Computed values

Calculations on ZrBa2Te4 [No. 11] with r²SCAN+rVV10 yield a density of states effective mass for electrons of 1.0 m0, a NC (300 K) of 2.5e+19 cm^-3, an energy separation between the two lowest conduction bands of 0.26 eV, a hole effective mass mp* of 0.86 m0, a density of states effective mass of holes of 1.8 m0 and an effective density of states at the valence band edge at 300 K of 6e+19 cm^-3.

Calculations on Ca2Ba2P2O [No. 139] with r²SCAN+rVV10 yield a density of states effective mass for electrons of 0.35 m0, a NC (300 K) of 5.2e+18 cm^-3, an energy separation between the two lowest conduction bands of 1.25 eV, a hole effective mass mp* of 0.38 m0, a density of states effective mass of holes of 0.85 m0 and an effective density of states at the valence band edge at 300 K of 2e+19 cm^-3.

With r²SCAN+rVV10, we obtain for C26H28CoN2O10 [No. 2] a density of states effective mass for electrons of 13 m0, a NC (300 K) of 1.1e+21 cm^-3, a spacing of the two lowest conduction bands in the spin channel of the CBM of 0.46 eV, a spin splitting between the conduction band edges of 0.47 eV, a density of states effective mass of holes of 12 m0 and an effective density of states at the valence band edge at 300 K of 1.1e+21 cm^-3.

With r²SCAN+U, we obtain for MoCa2O4 [No. 61] a density of states effective mass for electrons of 13 m0, a NC (300 K) of 1.2e+21 cm^-3, a spacing of the two lowest conduction bands in the spin channel of the CBM of 0.00 eV, a hole effective mass mp* of 3.5 m0, a density of states effective mass of holes of 6.2 m0 and an effective density of states at the valence band edge at 300 K of 3.8e+20 cm^-3.

With r²SCAN, we obtain for Ag2PdPt3S8 [P2/m] a density of states effective mass for electrons of 0.67 m0, a NC (300 K) of 1.4e+19 cm^-3, an energy separation between the two lowest conduction bands of 0.33 eV, a hole effective mass mp* of 0.87 m0, a density of states effective mass of holes of 1.1 m0 and an effective density of states at the valence band edge at 300 K of 3e+19 cm^-3.

With r²SCAN, we obtain for JBW-type SiO2 a density of states effective mass for electrons of 0.61 m0, a NC (300 K) of 1.2e+19 cm^-3, an energy separation between the two lowest conduction bands of 1.97 eV, a hole effective mass mp* of 2.0 m0, a density of states effective mass of holes of 5.2 m0 and an effective density of states at the valence band edge at 300 K of 2.9e+20 cm^-3.

Calculations on La3ONTe2 [No. 62] with r²SCAN+rVV10 yield a density of states effective mass for electrons of 3.6 m0, a NC (300 K) of 1.7e+20 cm^-3, an energy separation between the two lowest conduction bands of 0.00 eV, a hole effective mass mp* of 0.82 m0, a density of states effective mass of holes of 2.4 m0 and an effective density of states at the valence band edge at 300 K of 9.2e+19 cm^-3.

With r²SCAN+rVV10, we obtain for C8H8Br2N2O3 [Cc] a density of states effective mass for electrons of 12 m0, a NC (300 K) of 1.1e+21 cm^-3, an energy separation between the two lowest conduction bands of 0.00 eV, a hole effective mass mp* of 8.5 m0, a density of states effective mass of holes of 9.7 m0 and an effective density of states at the valence band edge at 300 K of 7.6e+20 cm^-3.

With r²SCAN, we obtain for Li2SiF6 [No. 150] a density of states effective mass for electrons of 0.66 m0, a NC (300 K) of 1.3e+19 cm^-3, an energy separation between the two lowest conduction bands of 2.20 eV, a hole effective mass mp* of 19 m0, a density of states effective mass of holes of 19 m0 and an effective density of states at the valence band edge at 300 K of 2.1e+21 cm^-3.

Calculations on USrTlBr6 [No. 163] with r²SCAN+U yield a density of states effective mass for electrons of 2.7 m0, a NC (300 K) of 1.1e+20 cm^-3, a spacing of the two lowest conduction bands in the spin channel of the CBM of 0.00 eV, a spin splitting between the conduction band edges of 0.35 eV, a density of states effective mass of holes of 28 m0 and an effective density of states at the valence band edge at 300 K of 3.8e+21 cm^-3.

Calculations on CH2N5Rb [No. 62] with r²SCAN+rVV10 yield a density of states effective mass for electrons of 15 m0, a NC (300 K) of 1.5e+21 cm^-3, an energy separation between the two lowest conduction bands of 0.00 eV, a hole effective mass mp* of 13 m0, a density of states effective mass of holes of 10 m0 and an effective density of states at the valence band edge at 300 K of 8.3e+20 cm^-3.

With r²SCAN+rVV10, we obtain for PtO2 [No. 166] a density of states effective mass for electrons of 3.4 m0, a NC (300 K) of 1.6e+20 cm^-3, an energy separation between the two lowest conduction bands of 0.54 eV, a hole effective mass mp* of 4.2 m0, a density of states effective mass of holes of 9.0 m0 and an effective density of states at the valence band edge at 300 K of 6.8e+20 cm^-3.